Calculations on Cu2GaBSe2S2 in Ama2 with r²SCAN yield a crystal density of 4.997 g/cm³, an average nearest-neighbour interatomic distance of 2.111 Å, a cell length a of 7.506 Å, a cell length b of 7.462 Å, a lattice constant c of 10.20 Å and an average nearest-neighbor distance for selenium atoms of 2.096 Å.
Calculations on a neutral lanthanum-on-rhodium antisite defect (La_Rh) in rhombohedral La2Rh3Zn in R-3m (24-atom simulation cell) with r²SCAN yield a density of states N(E) averaged over approximately E_F ± 0.4 eV of 0.540 states/eV per atom.
With LDA, we obtain for a tin atom occupying a bismuth lattice site (Sn_Bi) (8-fold site) in orthorhombic BaCaZnBi2 in Cmc2_1 (1-in-12 replacement) (remark: doubtful: it includes the strain energy of another functional's geometry) a substitution energy of 0.61 eV.
With r²SCAN, we obtain for a neutral zinc-on-gallium antisite defect (Zn_Ga) in hexagonal SrZn3Ga2 in P6/mmm (36-atom simulation cell) a mean outward NN displacement Δr around the defect of -0.020 Å and a greatest distance moved by any host atom of 0.054 Å.
Calculations on a nanosheet of monoclinic Hf2Sn3Se10 in C2/m (layer count 1) with r²SCAN+D3(BJ) yield an electron affinity of 5.82 eV.
With r²SCAN, we obtain for a silicon atom occupying a gallium lattice site (Si_Ga) (next to 8 Ga, 2 Mg and 2 Zn) in tetragonal ordered Mg0.5Zn0.5Ga3 in P4/mmm (1-in-24 replacement) a substitution energy of 0.71 eV.
Calculations on the (010) surface of Cd3Zn2S3Te2 in Cm (6.3 Å film) with HSE06 yield a VBM depth below vacuum of 6.15 eV.
Calculations on a neutral P vacancy (site 4 of 8) in InGa6AlP8 in P1 (32-atom cell) with r²SCAN yield a mean outward NN displacement Δr around the defect of -0.122 Å and a greatest distance moved by any host atom of 0.326 Å.
With r²SCAN, we obtain for Hf substituting for Ti in ScTiIr in P31m (1 in 9) a substitution energy of 0.11 eV.
Calculations on a neutral cesium-site vacancy (V_Cs) in cubic CsTe2O6 in Fd-3m (36-atom supercell, referenced to the pure elements) with mBEEF (remark: doubtful: it includes the strain energy of another functional's geometry) yield a defect formation enthalpy ΔH_f of 3.97 eV.
With PET-MAD-S 1.6 (machine-learned potential), we obtain for a neutral N vacancy (site 4 of 4) in Zr8CN7 in P4/mmm (32-atom cell, from the pure elements) a defect formation enthalpy ΔH_f of 2.98 eV.
With HSEsol, we obtain for a (1 0 0)-oriented tetragonal BaMn2Ge2 surface in I4/mmm (4.0 Å slab) a magnetization M of 1.60 μ_B/atom.